crystal & space group & system & theory & result \\
\hline
Y3PSe2 & P-3m1 & - & DFT-LDA & mean density of states in a window of roughly ±0.2 eV centred on E$_{F}$ 0.427 states/eV per atom \\
Li2LuO6Br & R-3 & at 8 GPa & AK13 & mean clamped-ion dielectric constant 3.718; orientationally averaged refractive index in the long-wavelength limit 1.928; linear birefringence (e-ray index minus o-ray index) 0.051 \\